Simulation summary

DFT-r2SCAN run on cubic zirconium aluminum nitride (Zr3Al3N) [Fd-3m, #227] finished: magnetic moment = 0.00 μB per atom
HSE06+D3 run on monoclinic Tl2ZrSeS2 [P21/m, #11] finished: magnetic moment = 0.00 μB per atom
r2SCAN+rVV10 run on B2 RuSi finished: magnetic moment = 0.00 μB per atom
r2SCAN+rVV10 run on In5As3S3 [Cm] finished: magnetic moment = 0.00 μB per atom
DFT (LDA) run on B2 YRh [Pm-3m] finished: magnetic moment = 0.00 μB per atom
DFT-r2SCAN run on hexagonal VCrCo6 intermetallic [P-6m2, #187] finished: magnetic moment = 0.43 μB per atom
DFT-r2SCAN run on hexagonal molybdenum nitride (Mo2N) [P63/mmc, #194] finished: magnetic moment = 0.00 μB per atom
r2SCAN0 run on triclinic Ca16CoSi7O32 [P1, #1] (remark: the magnetic order is undecided) finished: magnetic moment = 0.09 μB per atom
DFT-r2SCAN run on orthorhombic LiMnSiO4 [Cmcm, #63] finished: magnetic moment = 0.00 μB per atom
DFT-r2SCAN run on tetragonal zirconium nickel germanide (ZrNiGe2) [P4/nmm, #129] (remark: the magnetic order is undecided) finished: magnetic moment = 0.15 μB per atom
r2SCANh run on Sr7Mg16NiP16 [Cm] finished: magnetic moment = 0.00 μB per atom
DFT-r2SCAN run on monoclinic Sr2PdAl2 intermetallic [C2/c, #15] finished: magnetic moment = 0.00 μB per atom